DFT results

* (110)-oriented clinoenstatite-type magnesium metagermanate surface: r²SCAN+rVV10 VBM depth below vacuum 7.3 eV
* (120)-oriented Zn5Se4S surface in No. 82: DFT-r2SCAN VBM depth below vacuum 6.0 eV
* (3-2-12)-oriented Ca3GeN3 surface in No. 148: DFT-r2SCAN VBM depth below vacuum 2.9 eV
* (001)-oriented HfSn2F8 surface in No. 12: r²SCAN+rVV10 VBM depth below vacuum 6.4 eV